Simulation summary

## am-InGaZnO4, Ga atom (bonded to 5 O at 1.86 to 2.17 Å), defect-free quenched configuration #8
LAK on r²SCAN geometries results
remark: such values missed their lab check; a learned potential made the glass
⁷¹Ga quadrupole coupling constant (C_Q): -22.2 MHz

## the gas-phase ion-pair formation e⁻ + Rh(hfac)(cod) → Rh(cod)⁺ + hfac⁻ + e⁻, cod: 1,5-cyclooctadiene, hfac: hexafluoroacetylacetonato
ωB97M-V//ωB97X-D3(BJ) results
remark: not checked against measurements
thermodynamic threshold (T = 0 K): 6.65 eV

## H interstitial in 5:1:6 (In:Ga:Zn) amorphous In-Ga-Zn oxide, number of atoms: 162, sample index: 6
r²SCAN + transition-state theory results
remark: a learned potential made the glass; the activation energy is too high, to judge by measurements
common logarithm of the defect's diffusion coefficient in cm² s⁻¹, charge state +1, 100 °C: -15.4
common logarithm of the defect's diffusion coefficient in cm² s⁻¹, charge state +1, 200 °C: -12.4
common logarithm of the defect's diffusion coefficient in cm² s⁻¹, charge state +1, 300 °C: -10.5
common logarithm of the defect's diffusion coefficient in cm² s⁻¹, charge state +1, 400 °C: -9.1

## Si(001)-(2×1), bare except at the reaction site, reaction Br* + H* → HBr(g) (recombinative desorption) at neighbouring atoms of two dimers in one row (Si-Br and Si-H), surface cell area 2.36 nm²
RPBE//r²SCAN+rVV10 results
remark: r2SCAN+rVV10 missed its lab check on barriers; no saddle was found; the reference surface relaxed to a lower form
activation energy: 2.07 eV

## NiSi2 (space group Fm-3m), randomly distributed Ge_Si substitutional defects, 18% of Si sites, equivalent to 12.1 per 100 total lattice sites
r²SCAN on PBEsol geometries results
N(E_F): 0.29 states/(eV atom)

## D022 Al3Ti (space group I4/mmm), (101) top surface, current in that plane and perpendicular to [010], single crystal with fully diffuse surfaces, D022 structure
r²SCAN + a Boltzmann size-effect model results
remark: not checked against measurements; its bulk resistivity comes from a calculation that missed its lab check
thin-film resistivity at 295 K and 5 nm thickness: 24.2 μΩ cm
thin-film resistivity at 295 K and 10 nm thickness: 17.3 μΩ cm
thin-film resistivity at 295 K and 20 nm thickness: 13.6 μΩ cm

## reaction Ni(tmeda)(C2H5)Cl* → Ni(tmeda)(C2H4)Cl* + H* on Al/Ni-terminated NiAl(110), tmeda: tetramethylethylenediamine
RPBE//rev-vdW-DF2 results
barrier height from the adsorbed reactant to the transition state: 1.73 eV

## first transition state in the aqueous cleavage of the Si-Sb bond of SiH2(OH)-SbH2 (a cluster model of antimony-doped silicon) by OH⁻, 3 further explicit waters, etchant at 1 mol/L, associative path; at this point: Si-O forms
ωB97M-V/SMD//B3LYP-D4 results
Si-Sb Wiberg bond order (bond to the leaving group): 0.96
central Si atomic charge (IAO): 0.87 e
net atomic charge of the leaving Sb from IAO population analysis: 0.15 e
Wiberg bond order (WBO) of the forming silicon–oxygen bond: 0.12

## protolytic equilibrium [ZrCl2(OH)2(H2O)2] ⇌ [ZrCl2(OH)3(H2O)]⁻ + H⁺ in aqueous medium
ωB97M-V/C-PCM//B3LYP-D4 with no outer waters and a literature proton hydration energy results
remark: the same calculation in ωB97M-V/SMD missed its lab check
acidity constant pK_a at 25 °C: 1.7

## Langmuir–Hinshelwood step HCOOH* + F* → HCOO* + HF* on the (110) surface of Mo precovered with 10.7 F per nm², 1.12 nm² surface supercell
rev-vdW-DF2 results
remark: this method missed its lab check on clean surfaces' barriers; the layer has a lower arrangement that the search missed; the layer rearranges into a higher form than its reference, and a lower one may exist
ΔE_TS relative to the clean surface (gas-phase reference for both): 0.64 eV

## one Ir adatom on Ir(111) with substitutional Ge at x = 0.25 in the first atomic layer
transition-state theory on r²SCAN+rVV10 results
remark: not checked against measurements; the adatom is metastable, as it's lower once it enters or rearranges the surface; the adatom is partly embedded, or the surface buckles under it; the added element's arrangement is assumed; the prefactor is assumed, and may be tenfold off; only a scale, as the barrier is under 3 kT
single-path rate of place exchange between adatom and surface atom at 250 °C: 2.3e+11 s⁻¹
single-path rate of place exchange between adatom and surface atom at 400 °C: 4.3e+11 s⁻¹

## pristine rhodium (111) substrate, N atom (bonded to 2 C and Zr) of intact adsorbed Zr(NMe2)4, θ = 1.01 nm⁻²
r²SCAN+rVV10 results
minimum N–C bond length: 1.44 Å
length of the longest nitrogen–carbon bond: 1.45 Å
d_N-Zr: 2.11 Å
z coordinate relative to the highest non-hydrogen atom of the slab without adsorbate: 4.6 Å

## C6* (ring) → C6* (chain) on Ru(10-15), chain-C6: a chain of bare carbon atoms, ring-C6: a ring of bare carbon atoms
r²SCAN+rVV10//rev-vdW-DF2 results
remark: the same calculation in rev-vdW-DF2 missed its lab check
barrier height from the adsorbed reactant to the transition state: 0.38 eV

## wurtzite AlN (space group P63mc), interstitial H, net spin 1 μB at charge 0 and 0 μB at charge -1
r2SCAN results
remark: one charge is never the lowest (negative U); such energies were too low in their lab check
E_em^vert (e⁻ capture, initial q = 0): 1.72 eV
vertical photoionization energy for electron emission from charge state -1: 4.10 eV
E_em^vert (h⁺ capture, initial q = -1): 0.80 eV
E_opt (vertical), hole photoionization to the valence band from charge 0: 3.19 eV

## RuSi (space group Pm-3m), interstitial ruthenium (Ru_i), near-⟨110⟩ Ru-Ru split interstitial on the Ru site
PBEsol + dilute-defect thermodynamics results
remark: not checked against measurements
apparent activation energy of defect formation at 300 °C in the perfectly stoichiometric compound: 8.11 eV
Arrhenius formation energy at 300 °C in Ru-rich material (0.2 at.% excess Ru): 7.27 eV
Arrhenius formation energy at 300 °C in Si-rich material (0.2 at.% excess Si): 8.96 eV

## acetic acid adsorbed on hydroxylated wurtzite ZnO(0001), with 5.6 bridging OH per nm², coverage 0.92 per nm², intact
r²SCAN+rVV10 results
remark: the slab has an unscreened polarization field; at best metastable, as a reacted form is lower in r2SCAN+rVV10; a bond of the surface opens
minimum O-Zn distance between adsorbate O and surface Zn: 1.93 Å
minimum C-O distance between adsorbate C and surface O: 1.46 Å
minimum H···O distance of the O–H···O hydrogen bonds donated by the adsorbate: 1.75 Å
largest change in C-O bond length on adsorption: 0.135 Å
largest change in O-H bond length on adsorption: 0.027 Å
largest C-C bond length change upon adsorption: 0.026 Å